r2SCAN meta-GGA gives cubic Pd₁₂Ta (Im3̄) a bulk modulus B of 171 GPa.
DFT-LDA predicts that beta-O (R-3m) (-2% biaxial strain in the (0001) plane) has a maximum site-projected spin moment of 0.567 Bohr magnetons, a ΔE vs. the undeformed cell of 0.940 meV/atom and a mean biaxial stress (tension positive) of -0.568 GPa.
r2SCAN meta-GGA gives hexagonal Fe₂Ni₇ (P6̄2m) a cell length a of 6.793 angstrom, a unit-cell parameter c of 2.447 angstrom, a crystallographic density Dx of 8.873 g/cc and a mean nearest-neighbor separation of 2.391 angstrom.
TM predicts that BaPbPCl (R3m) has a volume of 32 Å3/atom.
r2SCAN+rVV10 predicts that rhombohedral C₈Hf₃Sc₅ (R3̄m) (remark: doubtful: it includes the strain energy of another functional's geometry) has an E_form of -0.7 eV per atom.
TM gives monoclinic ordered In₀.₆Ga₀.₄Sb (C2/m) (remark: doubtful: it includes the strain energy of another functional's geometry) an E_form of 0.0 eV per atom.
DFT-LDA predicts that monoclinic C₁₀H₆Al₂F₄N₄ (C2/m) (on the lattice of C10H6Ga2F4N4) has a computed smallest valence-to-conduction band gap at the same k-point of 3.806 eV.
mBEEF predicts that tetragonal AuNi₂Pd₉ (P4/mmm) (at 3 GPa) has a magnetic moment of 0.4 μ_B/atom.
PET-MAD-S 1.6 (machine-learned potential) gives KTaF6 (P42/mcm) a volume of 17 Å3/atom.
HSE06+BSE gives coesite (silicon(IV) oxide) (C2/c) (-2.4% uniaxial strain along [001]) a lowest direct exciton binding energy of 1.015 eV and an index of refraction n at a wavelength of 589 nm accounting for electron-hole attraction of 1.641. Experiment gives unstrained SiO2 (coesite, monoclinic, C2/c) a refractive index of 1.599 (at 589 nm). Experiment gives unstrained SiO2 (α-quartz, P3121) an exciton binding energy of 0.6 eV (single crystal, approximate, absorption edge minus first exciton peak).
r2SCAN meta-GGA predicts that monoclinic O₈Sc₄Si (C2/m) has an E_form of -3.5 eV per atom.
DFT (PBEsol) gives monoclinic ordered TiSi₁.₂₅Ge₀.₇₅ (Cm) a volume of 15 Å3/atom.
DFT (PBEsol) gives tetragonal Al₅Cu₄Ni (P4/mmm) a bulk modulus B of 140 GPa.
r2SCAN meta-GGA predicts that tetragonal Cd₂GeSe₄ (I4̄2m) has a computed band gap Eg of 1.8 eV.
r2SCAN meta-GGA gives trigonal As₂BGa₂Sb (P3m1) an E_form of 0.0 eV per atom.
SevenNet-0 (machine-learned potential) gives Fe2NiPt (P4/mmm) an elastic stiffness constant C44 of 67.91 GPa, a ν (Hill average) of 0.343, a longitudinal wave velocity of the polycrystalline aggregate of 3.348 km/s, an isotropic aggregate VS of 1.636 km/s and a Debye temperature from elastic constants of 234.7 K.
DD-r2SCANH gives rhombohedral LaO₆Sn₂Ta (R3̄) a computed band gap Eg of 4.1 eV.
DFT-LDA predicts that monoclinic BiCoTa₃ (P2₁/m) (on the lattice of Zr3CoBi) has a density of states within about 0.2 eV of the Fermi energy of 0.924 states/eV per atom.
PET-OMat-S (machine-learned potential) gives CsIrS2 (P63/mmc) a bulk modulus B of 62 GPa.
mBEEF predicts that B82 InNi₂ has a density of states within about 0.2 eV of the Fermi energy of 0.666 states/eV per atom.
HSE06 hybrid DFT predicts that orthorhombic La₃MgO (Pmmm) has a lowest optical phonon frequency at Γ (imaginary shown as negative) of 62.20 1/cm.
SCAN+rVV10 gives cubic Ir₃Mn₄PtRh₄Si₄ (P4̄3m) a magnetic moment of 1.2 μ_B/atom.
HSE06 hybrid DFT predicts that monoclinic CuGeS₃Y (P2₁/m) (on the lattice of YCuSnS3) has a computed band gap Eg of 1.8 eV.
DFT (PBEsol) gives orthorhombic LiPRu₂ (Cmcm) a density of states within about 0.2 eV of the Fermi energy of 0.386 states/eV per atom.
DFT (PBEsol) predicts that monoclinic AuMnS₂ (C2/c) has an E_form of -0.4 eV per atom.
r2SCAN meta-GGA gives PdNi2CuIn2 (Cmmm) a computed band gap Eg of 0.0 eV.
rev-vdW-DF2 gives CuP2VS6 (P2/c) (remark: not the ground state) a volume of 19 Å3/atom.
DFT (PBEsol) gives tetragonal BaCu₂S₂ (I4/mmm) (+1.8% shear strain between [001] and [100]) a lowest optical phonon frequency at Γ (imaginary shown as negative) of 74.48 1/cm.
rMS-RPBEl predicts that triclinic ordered ZnSiP₀.₅SbAs₀.₅ (P1) has a computed band gap Eg of 0.7 eV.
HSEsol gives trigonal ordered Mg₀.₂₅Cd₀.₇₅Se₀.₂₅Te₀.₇₅ (P3m1) (-3.6% biaxial strain in the (0001) plane, other dimensions held) a computed band gap Eg of 1.3 eV.
PET-OMat-S (machine-learned potential) gives orthorhombic Fe₅GeMn₆ (Immm) a volume of 11 Å3/atom.
DFT-LDA gives rhombohedral Al₄CdSb₄Se (R3m) (+1.2% uniaxial strain along [11-20]) a computed smallest valence-to-conduction band gap at the same k-point of 0.717 eV.